1. hexagonal potassium dichloroiodate(I) (KICl2) (space group P63/mmc): r2SCAN+SOC formation enthalpy -1.30 eV per atom
2. orthorhombic Hf4CN (space group Cmmm): GGA-PBEsol formation enthalpy -1.01 eV per atom
3. monoclinic Y2TeSeF2 (space group C2/m): DFT-LDA (remark: doubtful: it includes the strain energy of another functional's geometry) formation enthalpy -2.81 eV per atom
4. rhombohedral Hf5GeN8 (space group R-3m): PBEsol+SOC (remark: doubtful: it includes the strain energy of another functional's geometry) formation enthalpy -1.39 eV per atom
5. hexagonal ZrNiSi (space group P63mc): PET-OMat-S (machine-learned potential) formation enthalpy -0.86 eV per atom
6. Mg3Zr2TiN6 (space group C2/m): MACE-MPA-0 (machine-learned potential) formation enthalpy -1.35 eV per atom
7. tetragonal Cs4Li4Te3S (space group I4mm): r²SCAN formation enthalpy -1.28 eV per atom
8. KAg2AlF6 (space group Fm-3m): HSE formation enthalpy -2.45 eV per atom
9. monoclinic MgGeSb2O8 (space group C2/m): GGA-PBEsol formation enthalpy -1.51 eV per atom
10. tetragonal barium molybdate(VI) (BaMoO4) (space group I41/amd): DFT-LDA formation enthalpy -2.83 eV per atom; vs experimental value: BaMoO4 (I41/a): formation enthalpy = -370 kcal/mol (298 K)
11. Y2Au2Ga (space group Cmmm): TM (remark: doubtful: it includes the strain energy of another functional's geometry) formation enthalpy -0.71 eV per atom
12. NiAs-type magnesium selenide (space group P63/mmc): GGA-PBEsol formation enthalpy -1.26 eV per atom; vs experimental value: MgSe (phase not stated): formation enthalpy = -65.2 kcal/mol (298 K)
13. tetragonal HfRu2Ga (space group P4/mmm): GGA-PBEsol formation enthalpy -0.59 eV per atom
14. trigonal CsAg3Se2 (space group P-3m1): PET-MAD-S 1.6 (machine-learned potential) (remark: doubtful: it relaxed to a cell whose proportions differ from the given one's by over 8%) formation enthalpy -0.52 eV per atom
15. Zn2GeO4 (space group I-42m): rSCAN (remark: doubtful: it includes the strain energy of another functional's geometry) formation enthalpy -1.72 eV per atom
16. cubic CaMgSn (space group F-43m): PET-OMAD-S (machine-learned potential) formation enthalpy -0.49 eV per atom
17. Hf2SSe3 (space group C2/m): r2SCAN+D3(BJ) formation enthalpy -1.64 eV per atom
18. TiNbIr6 (space group P4/mmm): r²SCAN formation enthalpy -0.74 eV per atom
19. cubic CaLaCoGa (space group F-43m): r²SCAN (remark: not the ground state) formation enthalpy -0.18 eV per atom
20. YInSe3 (space group P3m1): r2SCAN+rVV10 (remark: doubtful: it includes the strain energy of another functional's geometry) formation enthalpy -1.41 eV per atom
21. Po3TeSe8 (space group P2/m): r2SCAN+D3(BJ) formation enthalpy -0.10 eV per atom
22. RuCuZn (space group P4/nmm): r²SCAN formation enthalpy -0.07 eV per atom
23. LaAgMg5 (space group P4/mmm): PET-OMAD-S (machine-learned potential) formation enthalpy -0.06 eV per atom
24. hexagonal BaAg2Sn3 (space group P6/mmm): vdW-DF3-opt1 formation enthalpy -0.33 eV per atom
25. tetragonal Hf3Pt3Ge2C (space group I-4m2): r²SCAN formation enthalpy -0.54 eV per atom
26. hexagonal ordered Na0.5Li0.5Se (space group P-6m2): TPSS formation enthalpy -0.90 eV per atom
27. rhombohedral SrCa3Ag6Ge2 (space group R3m): r²SCAN formation enthalpy -0.29 eV per atom
28. rhombohedral MgSnCu3Ag (space group R3m): r2SCAN+SOC formation enthalpy -0.04 eV per atom
29. Nb3Ru2Cu (space group P4/mmm): rev-vdW-DF2 (remark: doubtful: it includes the strain energy of another functional's geometry) formation enthalpy -0.06 eV per atom
30. trigonal Sn2HfS3Se3 (space group P3m1): PET-OMat-S+D3(BJ) (machine-learned potential) formation enthalpy -0.80 eV per atom
31. CdSnSeO6 (space group P312): LAK formation enthalpy -1.29 eV per atom
32. WTi3Si2Ge2 (space group Pmmm): r2SCAN+SOC (remark: doubtful: it includes the strain energy of another functional's geometry) formation enthalpy -0.28 eV per atom